B2 RuTi, [111] axis strained uniaxially by +0.75% / v2-sregTM / D(E) averaged from about 0.2 eV below to about 0.2 eV above EF 0.244 states/eV per atom / average vF 7.143 10⁵ m/s
CoPt2Cu2 [P-3m1], -1.2% uniaxial strain along [0001] / OFR2 / D(E) averaged from about 0.2 eV below to about 0.2 eV above EF 0.761 states/eV per atom / spin polarization P close to the Fermi level -51.86 % / largest atomic spin magnetic moment 1.890 μ_B
Ti6Ga2C [I4/mmm], on the lattice of V6Ga2C / BLYP / D(E) averaged from about 0.2 eV below to about 0.2 eV above EF 1.165 states/eV per atom
Ta3MoC4 [R-3m] / r²SCAN / D(E) averaged from about 0.2 eV below to about 0.2 eV above EF 0.353 states/eV per atom / G_VRH 216.4 GPa / VRH-averaged elastic modulus E 535.5 GPa / C11 611.0 GPa / C12 187.3 GPa / C13 221.0 GPa
V₃AlC₂N₂ [P-6m2, hexagonal] / PBEsol / D(E) averaged from about 0.2 eV below to about 0.2 eV above EF 0.599 states/eV per atom / spin polarization P close to the Fermi level -1.15 % / largest atomic spin magnetic moment 0.243 μ_B
Mn3Fe3PtCo [P4mm], +1.5% biaxial strain in the (001) plane, other dimensions held / BEEF-vdW (remark: doubtful) / D(E) averaged from about 0.2 eV below to about 0.2 eV above EF 1.240 states/eV per atom / spin polarization P close to the Fermi level -15.01 % / largest atomic spin magnetic moment 2.354 μ_B
Ga₅Cu₃Ru [I-4m2, tetragonal] / TPSS / D(E) averaged from about 0.2 eV below to about 0.2 eV above EF 0.443 states/eV per atom
NbSn2Te6 [C2/m] / r²SCAN+rVV10 / D(E) averaged from about 0.2 eV below to about 0.2 eV above EF 0.451 states/eV per atom
AlMn₃Ta₂ [P4/mmm, tetragonal] / r²SCAN / D(E) averaged from about 0.2 eV below to about 0.2 eV above EF 0.814 states/eV per atom / spin polarization P close to the Fermi level 12.87 % / largest atomic spin magnetic moment 2.709 μ_B
Hf2P3 [Cmcm] / PBEsol / D(E) averaged from about 0.2 eV below to about 0.2 eV above EF 0.388 states/eV per atom
NiTi₄Hf₂Sb [Pm, monoclinic] / HSE12s / D(E) averaged from about 0.2 eV below to about 0.2 eV above EF 0.715 states/eV per atom
Ca2PtNi3P4 [P-4m2] / BEEF-vdW / D(E) averaged from about 0.2 eV below to about 0.2 eV above EF 0.527 states/eV per atom
Co3Si [P63/mmc], +3% uniaxial strain along [1-100] / HSE06 / D(E) averaged from about 0.2 eV below to about 0.2 eV above EF 0.484 states/eV per atom / energy relative to the unstrained structure 10.70 meV atom⁻¹ / axial stress under uniaxial loading (tensile positive) 11.17 GPa
Al₃Co₃W₂ [P4mm, tetragonal], keeping the Ti₂Co₃Al₃ lattice / r²SCAN / D(E) averaged from about 0.2 eV below to about 0.2 eV above EF 0.768 states/eV per atom
Co₄TaSc₃ [P4/mmm, tetragonal], under biaxial strain of +1% in the (001) plane / OFR2 / D(E) averaged from about 0.2 eV below to about 0.2 eV above EF 0.929 states/eV per atom
ScNbCu4Ga2 [P4/mmm] / PBEsol / D(E) averaged from about 0.2 eV below to about 0.2 eV above EF 0.681 states/eV per atom
Co₅Fe₄ [I4/mmm, tetragonal] / PBEsol / D(E) averaged from about 0.2 eV below to about 0.2 eV above EF 0.868 states/eV per atom / spin polarization P close to the Fermi level -68.05 % / G_VRH 103.5 GPa / VRH-averaged elastic modulus E 268.8 GPa / C11 300.6 GPa / C12 181.4 GPa
beta-brass (ZnCu) / PBEsol / D(E) averaged from about 0.2 eV below to about 0.2 eV above EF 0.245 states/eV per atom / average vF 13.53 10⁵ m/s / G_VRH 38.23 GPa / VRH-averaged elastic modulus E 104.8 GPa / C11 144.3 GPa / C12 130.9 GPa [experiment: shear modulus = 36.9 GPa (298 K, Hill average of single-crystal elastic constants, ultrasonic), C11 = 129.1 GPa (bcc, single crystal, ordered), C12 = 109.7 GPa (single crystal); ZnCu (bcc): Young's modulus = 98.067 GPa (polycrystal)]
MoNb₂HfC₄ [C2/m, monoclinic] / MS-PBEl / D(E) averaged from about 0.2 eV below to about 0.2 eV above EF 0.410 states/eV per atom
TaIr2 [Fd-3m] / PBEsol / D(E) averaged from about 0.2 eV below to about 0.2 eV above EF 1.177 states/eV per atom / G_VRH 142.2 GPa / VRH-averaged elastic modulus E 371.9 GPa / C11 462.0 GPa / C12 252.2 GPa / C44 174.3 GPa
Mg₃IrTa₄ [Pmmm, orthorhombic], keeping the Ta₄IrZn₃ lattice / r²SCAN / D(E) averaged from about 0.2 eV below to about 0.2 eV above EF 0.485 states/eV per atom
Hg3SnS4 [Pm-3m] / vdW-DF3-opt2 / D(E) averaged from about 0.2 eV below to about 0.2 eV above EF 0.190 states/eV per atom
FeMn [Cmmm, orthorhombic], (010) plane strained biaxially by +2.4%, remaining dimensions unchanged / PBEsol (remark: doubtful) / D(E) averaged from about 0.2 eV below to about 0.2 eV above EF 0.944 states/eV per atom / largest atomic spin magnetic moment 1.670 μ_B / energy relative to the unstrained structure 16.55 meV atom⁻¹ / mean in-plane stress σ∥ (positive = tensile) 9.992 GPa / spin polarization P close to the Fermi level -5.53 %
Pt₂Mg₄YSr [Amm2, orthorhombic], [100] axis strained uniaxially by -1% / HSE03 / D(E) averaged from about 0.2 eV below to about 0.2 eV above EF 0.496 states/eV per atom